[DFT-PBEsol] Ti2FePd9 (P4/mmm, no. 123): bulk modulus = 204 GPa
[DFT-PBEsol] SrAu2GeS2Se2 (P21212, no. 18): ΔEf = -0.65 eV/atom
[HISS] hexagonal strontium nickelate (P63/mmc, no. 194): calculated Eg = 3.76 eV
[MACE-MPA-0 (machine-learned potential)] SrIrGe3 (I4mm), +1.5% uniaxial strain along [110], other dimensions held: energy difference ΔE with respect to the unstrained lattice = 1.661 meV atom⁻¹, axial stress under uniaxial loading (tensile positive) = 1.678 GPa
[DFT-HSE06] Ba2UP2O10 (C2/m, no. 12), (100) in-plane biaxial strain of +2.25%, no out-of-plane cell relaxation: avg. NN distance rNN = 1.731 angstrom, minimum distance from Ba to its nearest neighbors = 2.647 angstrom, first-shell Ba bond distance (max.) = 3.354 angstrom
[rev-vdW-DF2] Ru3Ni (Pmm2): density of electronic states g(E) within roughly 0.2 eV on either side of the Fermi level = 1.038 states/eV per atom, mean magnitude of the group velocity on the Fermi surface = 3.495 10⁵ m/s
[DFT-PBEsol] Fe3As (Pm-3n): magnetization M = 1.67 μB per atom
[DFT-r2SCAN] Na6CrS4 (P63mc, no. 186), FM: largest atomic spin magnetic moment = 3.564 μ_B
[DFT-HSE06] Mg4WTe3O16 (C2, no. 5), ε_biax = -2% in the (001) plane: mean atomic volume = 10.6 Å³ per atom
[MACE-MPA-0 (machine-learned potential)] Zn2ScPN4 (I-4, no. 82): C44 = 84.15 GPa, Poisson's ratio (Hill) = 0.305, longitudinal wave velocity of the polycrystalline aggregate = 7.152 km/s, shear sound speed (polycrystalline) = 3.788 km/s, Debye characteristic temperature from elastic data = 557.4 K
[DFT-PBEsol] Fe2Cr3Se8 (R3m, no. 160): ΔEf = -0.35 eV/atom
[r²SCAN+D3(BJ)] ZnAs2Te (R3m): bulk modulus = 51 GPa